Computed values

Compound; Symmetry; Case; Theory; Remark; Result
amorphous SiO₂ with 4.1 OH/nm²; -; "reaction O-H* + O-Sb(NMe2)2* → (O)2Sb(NMe2)* + HNMe2 (later ligand exchange; following O-H* + Sb(NMe2)3 → O-Sb(NMe2)2* + HNMe2; the grafted Sb is bonded to one O of the surface), A = 1.45 nm² per surface cell"; r2SCAN+rVV10; one patch of a glass that a learned potential made; "transition-state interatomic distance of the H–N bond made in the reaction 1.20 Å; transition-state interatomic distance of the Sb–O bond made in the reaction 3.12 Å; d(O–H) at the TS (bond cleaved) 1.28 Å; d(Sb–N) at the TS (bond cleaved) 2.17 Å; lower bound on ν_imag at the transition state 154 cm-1"
amorphous InGaZnO₄ with 6.9 OH groups/nm²; -; "C atom (in a molecule with no bond to the surface; bonded to H, N and 2 C; one of 2 alike) of intact adsorbed SiH3(NiPr2), at a coverage of 0.86/nm²"; HSE06 ΔSCF on r2SCAN+rVV10 geometries; "its lab check passed, but had no case like this; one small patch, and a learned potential made the glass; the surface is metastable, as it has a lower form"; BE(C 1s) relative to E_vac of the surface prior to adsorption (single-line experimental calibration) 290.73 eV
the gas-phase protolysis MoHCp(CO)3 + CH3OH → MoH(CH3O)(CO)3 + CpH; -; -; ωB97X-D3(BJ); -; "H-C distance (new bond, second product) 1.11 Å; Mayer bond order of the second product's new hydrogen–carbon bond 0.92"
fluorine-passivated wurtzite ZnO(101̄0) with 11.9 fluorine atoms per nm²; -; ligand transfer F* + B(OCH3)3 → OCH3* + BF(OCH3)2, which hands OCH3 to a top Zn atom (originally bonded to 4 F and 1 O), surface area of 1.34 nm² per cell; ωB97M-V//r2SCAN+rVV10; "r2SCAN+rVV10 missed its lab check on barriers; a higher saddle may lie on the way; a lower path may exist; the saddle covers only a later part of the step; the surface is metastable, as it has a lower form"; transition-state energy relative to the separated reactants -0.61 eV
reaction Ru(dmbd)(CO)3* → Ru(CH3C(CH2)C(CH2)CH2)(CO)3* + H* on Al-terminated RuAl(100) precovered with 1.2 dmbd per nm²; -; 1.61 nm² cell, dmbd: 2,3-dimethylbutadiene; harmonic transition-state theory on optB88-vdW//rev-vdW-DF2; "the same calculation in rev-vdW-DF2 missed its lab check on clean surfaces' barriers; the barrier may be far too high, as the path may not begin at the reactant's lowest pose; any barrier to entering the layer is left out; may be too fast, as any rise to the separated fragments isn't counted"; log10 of the unblocked reaction probability per gas-surface encounter at 300 °C (no blocking by the layer) -4.7
amorphous Ga-Zn oxide (Ga:Zn = 1:5); -; "O atom (bonded to 1 Ga and 3 Zn; 2.80 Å from the defect) at an O vacancy holding two H (charge 0; as two H on metals; the missing O was bonded to 1 Ga and 3 Zn; nearest metals Ga at 1.6 Å, Zn at 2.1 Å, Zn at 2.2 Å, Zn at 3.0 Å and Zn at 3.5 Å)"; HSE06 on r2SCAN geometries; "such values missed their lab check; a learned potential made the glass; includes a lasting rearrangement of the glass"; ¹⁷O quadrupolar coupling constant C_Q 2.20 MHz
Pt₂Al₃; P3̄m1; freestanding 1.17-nm-thick (101̄0)-oriented thin film, 10-atomic-layer slab, Al termination on both surfaces, 300 K, current ∥ [0001]; RPBE on rescaled r2SCAN geometries; not checked against measurements; "width-normalised ballistic conductance for a chemical potential shift of -0.2 eV 3.34 G₀/nm; width-normalised ballistic conductance for a chemical potential shift of -0.1 eV 3.30 G₀/nm; width-normalised ballistic conductance for a chemical potential shift of +0.1 eV 3.56 G₀/nm; width-normalised ballistic conductance for a chemical potential shift of +0.2 eV 4.12 G₀/nm"
the reaction Ru(CH2CHCHCH2)(PhEt)* → Ru(CH2CHCHCH2)* + PhEt* on Ru(0001) precovered with 10.1 H per nm²; -; 1.59 nm² cell, PhEt: ethylbenzene; rev-vdW-DF2; the search may have missed a lower arrangement of the layer; "Ru–C distance in the transition state, breaking bond 2.94 Å; abs(ν_imag) at the TS, rigid slab 64 cm-1; transition-state net Bader charge of the adsorbate -0.22 e"
amorphous indium gallium zinc oxide with an atomic ratio of In:Ga:Zn = 2:3:1; -; In atom (bonded to 5 O at 2.05 to 2.41 Å), no defects, quench #4; HSE06 on r2SCAN geometries; "such values missed their lab check, which had only other elements; a learned potential made the glass; the sign means little, as η is near 1"; nuclear quadrupole interaction constant C_Q(¹¹⁵In) -275 MHz
4H-SiC; P63mc; Pt on Si's site, 4H polytype, charge +1, spin 1/2, on the hexagonal site of Si, about Cs symmetry, nucleus: Si with 4 C at 1.87 to 1.88 Å, 3.14 Å from the atom with the most spin, mean of 2 alike; DD-PBE0 on HSE06 geometries; the isotropic part lacks core polarization; "Si-29 contact hyperfine constant -15.2 MHz; anisotropic part b of the silicon-29 hyperfine interaction (where A∥ = a + 2b) -1.52 MHz"
amorphous indium gallium zinc oxide with an atomic ratio of In:Ga:Zn = 4:2:3; -; "O atom (neighbours Zn at 1.90 Å (which has 4 O), Zn at 1.95 Å (4 O), In at 2.00 Å (4 O); 2.76 Å from the defect) at an O vacancy holding one H (charge 0; as H on metal; the missing O was bonded to 3 In; nearest metals In at 2.0 Å, In at 2.0 Å, In at 2.3 Å, Zn at 2.8 Å and Zn at 3.0 Å)"; HSE06 on r2SCAN geometries; "not checked against measurements; a learned potential made the glass; it may ionize in a larger cell; this form is never the stable one in HSE06"; "isotropic hyperfine interaction constant of the ¹⁷O nucleus -27.0 MHz; smallest-magnitude principal value of the ¹⁷O hyperfine tensor -13.4 MHz; ¹⁷O hyperfine coupling Ayy (intermediate-magnitude principal value) -14.2 MHz; ¹⁷O hyperfine principal value (largest in magnitude) -53.2 MHz"
ALD surface step CH₃OH* + Cl* → CH₃O* + HCl* on Mo(110) with 8.9 nm⁻² of preadsorbed Cl; -; in-plane cell area 1.12 nm²; RPBE//rev-vdW-DF2; "not checked against measurements; the layer rearranges into a higher form than its reference, and a lower one may exist"; ΔE of reaction with adsorbates at infinite separation 0.09 eV